crystal & space group & system & theory & remark & result \\
\hline
α-AlF3 (11-20) surface & - & reaction Al(acac)2* + F* + Hacac(g) → Al(acac)3* + HF(g) at a top Al atom (originally bonded to 5 F), 1.39 nm² cell & RPBE//r²SCAN+rVV10 & not checked against measurements; a state may be metastable & reaction energy ΔE for taking up the ligand 1.99 eV \\
amorphous InGaZnO4 quenched at 270 K/ps & - & O atom (bonded to 1 In, 1 Ga and 2 Zn at 1.87 to 2.30 Å), defect-free, quenched sample 5 & r²SCAN with semicore states & such values missed their lab check; a learned potential made the glass & ¹⁷O QCC (C_Q) -2.27 MHz \\
TiO2 (rutile) & - & (100) film strained 25% of the way to the lattice of RhO2, space group Pnn2, the ideal rutile cell's axes, single domain at 0 K and fixed strain & DFT (PBEsol) & the same calculation in r2SCAN+rVV10 missed its lab check; functionals disagree on whether it's polar; the cell is polar, so this may be a frozen ferroelectric's response; undoped rutile TiO2 comes out much too soft & directionally averaged static relative permittivity εr 394; static εr perpendicular to the film surface 339; εa(0) 339; b-axis static k value 308; static k value in the c direction 530 \\
wurtzite AlN with Mg on 16.7% of the cation sites and Si on 16.7% of the cation sites & - & (0001) film at +2% biaxial strain, one quasi-random Al32Mg8Si8N48 cell, single domain & DFT (r2SCAN) & not checked against measurements & C11 336 GPa; C12 102 GPa; C13 101 GPa; C33 294 GPa; C44 120 GPa \\
β-Si3N4(0001) with 6.0 NH2 and 6.0 NH per nm² & - & Ti atom (bonded to 4 O, and to N of the surface) of intact adsorbed Ti(OiPr)4, coverage 0.67 per nm² & HSE06 ΔSCF on r²SCAN+rVV10 geometries & its lab check passed, but had no case like this; its calibration, in a metal, may not carry over; less sure, as electrons probably drifted into a level that the hole pulls down; less sure for a transition metal in a compound & titanium 2p3/2 ionisation energy referred to the adsorbate-free surface's vacuum level after calibration against a single measured line 461.38 eV \\
monoclinic ZrO2 & - & fluorine-fluorine pair (F_O–F_i), in its lowest form at each charge & hybrid DFT (HSE06) & the supercell may bias an open shell's anisotropy; not checked against measurements & Fermi level above EV at which the stable charge state changes between +1 and 0, for a hydrostatic volume change of -1.5% 0.663 eV; Fermi level above EV at which the stable charge state changes between +1 and 0, for a hydrostatic volume change of +1.5% 0.782 eV; ε(+1/0) − E_VBM at -2% biaxial (001) strain 0.787 eV; ε(+1/0) − E_VBM at +2% biaxial (001) strain 0.676 eV; (+1/0) charge transition level above the VBM at -1% strain under uniaxial stress along [100] 0.698 eV; (+1/0) charge transition level above the VBM at +1% strain under uniaxial stress along [100] 0.735 eV \\
GaN & P63mc & wurtzite structure, in biaxial tension in (0001), equal strains in the plane, free along its normal & DFT (r2SCAN) & - & length of the most stretched Ga–N bond at 10% biaxial strain 2.088 Å; length of the most stretched Ga–N bond at 12% biaxial strain 2.119 Å; length of the most stretched Ga–N bond at 14% biaxial strain 2.144 Å; length of the most stretched Ga–N bond at 15% biaxial strain 2.152 Å; length of the most stretched Ga–N bond at 15.2% biaxial strain 2.151 Å; length of the most stretched Ga–N bond at 16% biaxial strain 2.135 Å \\
α-cristobalite SiO2(101) slab bearing 4.9 single silanols (≡Si-OH) per square nanometer of surface & - & band of the bend of CH bonded to two C and Ru (mixed with the C-C stretch of CH bonded to two C and Ru; the 4th highest in wavenumber of 5 such; 2 modes per cell) at the reacting site after the step O-H* + RuCp2 → O-Ru(C5H5)* + CpH, 1.6 nm² cell & DFT (PBEsol) & not checked against measurements; the product may have lower forms; rough, from few k-points & infrared intensity per cell, sum of the two in-plane polarizations 23 km/mol \\
gas-phase DEA pathway of GeCl2(NH2)2 with GeCl2(NH2)⁻ as the ionic fragment and NH2 as the neutral fragment & - & - & r²SCAN-D4//ωB97X-D3(BJ) & not checked against measurements & thermodynamic energy threshold E_thr at 0 K 0.39 eV \\
the gas-phase dissociative electron attachment e⁻ + B(PH3) → B⁻ + PH3 & - & - & B2GP-PLYP-D3(BJ)//ωB97X-D3(BJ) & not checked against measurements; a ground state's spin is unsure & thermodynamic energy threshold E_thr at 0 K 0.18 eV \\
CH2C(O)CHC(CH2)O/Rh(111) adsorption system & - & - & rev-vdW-DF2 & - & shortest C-Rh distance (adsorbate C, surface Rh) 2.12 Å; shortest O-Rh distance (adsorbate O, surface Rh) 2.06 Å; largest C-C bond length inside the adsorbate 1.47 Å; longest C-O bond length in the adsorbate 1.32 Å \\
monoclinic HfO2 & P21/c & interstitial H next to interstitial N, charge +1, spin 1/2, about C1 symmetry, nucleus: Hf with 7 O at 2.05 to 2.33 Å and 1 N at 2.18 Å, 2.18 Å from the atom with the most spin & r²SCAN on HSE06 geometries & this charge is never the stable one & spin density integrated over the atom's Voronoi cell -0.006 electrons \\